[transition-state theory on r2SCAN+rVV10] amorphous SiOₓ with x = 1.75 (modelled as Si40O70), reaction Si-Si + HCl → Si-Cl + H-Si of one molecule with one Si-Si bond, at one 2.34 Å bond picked as typical, with the attacked Si bonded to 3 O and 1 Si, and the leaving Si to 3 O and 1 Si at angles of 102°, 115° and 120° to the bond (remark: not checked against measurements; the glass is a bond-switching model; other bonds change too; the highest of 2 saddles; no tunnelling or back reaction): decadic logarithm of the kinetic prefactor in s⁻¹ with the zero-point vibrational term at 900 °C = 11.7
[transition-state theory on r2SCAN+rVV10] amorphous silicon nitride with excess silicon and 13 at.% incorporated H (SiN:H, simulated as Si52N56H16), reaction Si-N + HBr → Si-Br + H-N of one molecule with one Si-N bond, attack at Si bearing 1 H and 3 N, one 1.75 Å bond chosen as representative, leaving N attached to 3 Si with its other bonds 108° and 133° from it (remark: not checked against measurements; the glass is a bond-switching model; the highest of 2 saddles; no tunnelling or back reaction): decadic logarithm of the kinetic prefactor in s⁻¹ with the zero-point vibrational term at 25 °C = 14.2, log₁₀ k (k in s⁻¹, from the reactant complex, 400 °C) = 9.8, log10 per-bond rate (s⁻¹, equilibrated with 1 bar of gas, 400 °C) = -12.1, decadic logarithm of the kinetic prefactor in s⁻¹ with the zero-point vibrational term at 400 °C = 13.5, log₁₀ k (k in s⁻¹, from the reactant complex, 900 °C) = 11.2, log10 per-bond rate (s⁻¹, equilibrated with 1 bar of gas, 900 °C) = -4.7